First-principles data

Lu-substituted wurtzite Al0.75Sc0.25N (12.5% cation-site substitution) (fully relaxed Al30Sc12Lu6N48 supercell, one special quasi-random structure) was studied in PBEsol (remark: the same calculation in r2SCAN+rVV10 missed its lab check), where its piezoelectric coupling coefficient kt^2 equals 25.4 %.